Simulation summary

Calculations on a Zn atom (neighbours O at 1.90, 1.90 and 1.92 Å; H at 1.71 Å; nearest metal Ga at 3.12 Å; 1.71 Å from the defect) at interstitial H (charge 0; as H on metal; nearest metals Zn at 1.7 Å, Zn at 2.0 Å, Ga at 2.7 Å, Zn at 2.9 Å and In at 3.2 Å) in InGaZnO4 in the amorphous phase with HSE06 on r2SCAN geometries (remark: a learned potential made the glass; this form is never the stable one in HSE06) yield a l = 0 component of the spin population in the atom's PAW augmentation sphere of -0.008 electrons, a l = 1 projected spin population in the atom's PAW augmentation sphere of 0.022 electrons and an on-site d spin population (PAW sphere) of 0.060 electrons.